DFT results

bixbyite In2O3 (Ia-3), C on O's site next to Sn on In's site, charge 0, spin 1/2, on the In site with 6 O at a mean 2.18 Å, about C1 symmetry, nucleus: In with 5 O at 2.14 to 2.43 Å and 1 C at 2.18 Å, 2.18 Å from the atom with the most spin
functional: DD-PBE0 on HSE06 geometries
remark: the isotropic part lacks core polarization
A_iso(¹¹⁵In): -225 MHz
axial component of the ¹¹⁵In hyperfine tensor, (A∥ − a_iso)/2: 4.40 MHz